DFT results

At the r2SCAN meta-GGA level, a sheet of AlGaN2 shows a highest zone-centre vibration of the computed cell of 894.3 cm⁻¹.